First-principles data

Compound	Functional	Result
chemisorbed O on 1 ML of Pt on Cu-covered Pd(111)	RPA (VASP, free layers: 2, layers: 4)	adsorption energy E_ads of O at 1/4 monolayer -0.82 eV; adsorption energy of oxygen on increasing the coverage from 1/4 to 1/2 ML -0.04 eV
oxygen on +1%-strained Mo_ML/Ru(0001)	the mean of r2SCAN and BEEF-vdW	adsorption energy E_ads of O at 1/4 monolayer -4.35 eV; energy change on swapping the surface and subsurface layers under oxygen 0.47 eV atom⁻¹
insertion of SiF2 into the H3Si–F bond	CCSD(T) at the basis limit	well depth of the reactant complex 12.95 kJ/mol; E(TS) − E(separated reactants) for insertion 61.26 kJ/mol; ΔrE -157.75 kJ/mol
P migration along the O–Ge–O path (Ge substituting for Si⁴⁺) at the Si(001)/SiO2 interface (model A, around site 32, Si–O–Si angles of 167° and 165°)	HSE06 (VASP, on a learned potential's structure, mesh: 2, spin orbit: False)	energy difference for the hop (final minus initial) -0.240 eV